DFT results

| Formula | Space group | Theory | Formation energy [eV per atom] |
|---|---|---|---|
| CrMnBi2 | Pnnm | GGA-PBEsol | 0.4 |
| MgSnS2 | P4mm | rev-vdW-DF2 | -0.8 |
| Mg6Cd2CN | P4/mmm | SevenNet-0 (machine-learned potential) | -0.1 |
| CsRbV2F10 | Pmc21 | PBE+U | -3.2 |
| Sn5Ge6Si3 | R3m | PET-OMat-S+D3(BJ) (machine-learned potential) | 0.1 |
| Ca2TiSnO6 | P4/mmm | SevenNet-0 (machine-learned potential) | -2.6 |
| CrW3C2N2 | Fmm2 | GGA-PBEsol | -0.4 |
| layered perovskite Sr2MoO4 | I4/mmm | GGA-PBEsol | -2.6 |